DFT results

With PBE+D3(BJ), we obtain for monoclinic HfSn3Te8 (hafnium tin telluride) in P2/m a mean distance between the tellurium site and the 3 closest atoms of 2.966 Å. Calculations on trigonal YSc2N3 (yttrium scandium nitride) in P-3m1 (+1.6% uniaxial strain along [1-100]) with PBE yield an average strain perpendicular to the loading direction of -0.309 %. With PBEsol, we obtain for hexagonal LaBr3 in P6_3/m (+2.4% biaxial strain in the (0001) plane) a unit cell dimension a of 8.111 Å, a lattice constant c of 4.351 Å, a ρ_calc of 5.073 g/cm³, a mean NN distance of 3.046 Å, a shortest center-to-vertex distance in the Br coordination polyhedron of 3.046 Å and a largest Br–ligand distance in the first coordination shell of 3.213 Å. As measured, unstrained LaBr3 (P63/m) has a density of 5.06 g/cm³. As measured, unstrained LaBr3 (Y(OH)3 type, P63/m) has a = 7.97, c = 4.51 Å. Calculations on hexagonal intermetallic Na2Pt in P6_3/mmc (+1% biaxial strain in the (10-10) plane) with LDA yield a ΔE vs. the undeformed cell of 0.756 meV/atom and a mean biaxial stress (tension positive) of 0.655 GPa. Calculations on rock-salt GeS with GW (G₀W₀@PBE) (remark: doubtful: the step to a band edge, which was taken from another method's bands, may not hold here) yield a theoretical energy band gap of 0.00 eV. As measured, GeS (orthorhombic, Pnma) has a band gap of 1.8 eV. Calculations on RuCu3 in C2/m with PBEsol yield a ρ_calc of 10.08 g/cm³, a mean NN distance of 2.484 Å, a unit cell dimension a of 8.626 Å, a cell length b of 2.484 Å, a lattice constant c of 4.546 Å and a conventional unit cell angle β of 99.47 degrees. Calculations on trigonal ordered GaP0.5Sb0.5 in P3m1 with PBE yield a ρ_calc of 4.802 g/cm³, a mean NN distance of 2.470 Å, a unit cell dimension a of 4.131 Å, a lattice constant c of 6.836 Å and a mean distance between the gallium site and the 4 closest atoms of 2.545 Å. Calculations on zinc-blende BN (+2% biaxial strain in the (001) plane, other dimensions held) with PBE0 yield a theoretical energy band gap of 6.21 eV. Experiment gives unstrained BN (cubic (zincblende), F-43m) a band gap of 6.0 eV (indirect). Calculations on K4Ag2AsBi in Amm2 with PBEsol yield a softest optical mode frequency at q = 0 (negative if unstable) of 51.34 cm⁻¹. Calculations on Cd in Fm-3m with PBEsol yield a ρ_calc of 9.006 g/cm³. As measured, Cd (γ) has a density of 8650 kg/m³, or 8.65 g/cm³. With PBE, we obtain for B2 RhAl (at 5 GPa) a density of states within about 0.2 eV of the Fermi energy of 0.269 states/eV per atom and a mean carrier speed at the Fermi energy of 5.663 10⁵ m/s. With PBE0@PBE, we obtain for trigonal ordered Cd2Ge0.5Si0.5O4 in P3m1 a theoretical energy band gap of 3.43 eV.